DFT results

[scalar-relativistic ωB97M-V] single gas-phase pair of neutral Be and Hg atoms, lowest electronic state found, relative to the separate atoms (remark: not checked against measurements): interaction energy (0.15 Å apart) = 9240.4 eV, interaction energy (0.2 Å apart) = 5122.6 eV, interaction energy (0.25 Å apart) = 3162.1 eV, interaction energy (0.3 Å apart) = 2088.8 eV, interaction energy (0.35 Å apart) = 1429.1 eV, interaction energy (0.4 Å apart) = 1002.9 eV
[scalar-relativistic ωB97M-V] an isolated pair of neutral F and Co atoms, lowest electronic state found, relative to the separate atoms (remark: not checked against measurements): interaction energy (0.9 Å apart) = 49.34 eV, interaction energy (1 Å apart) = 27.98 eV, interaction energy (1.1 Å apart) = 14.52 eV, interaction energy (1.2 Å apart) = 6.286 eV, interaction energy (1.3 Å apart) = 1.406 eV, interaction energy (1.4 Å apart) = -1.399 eV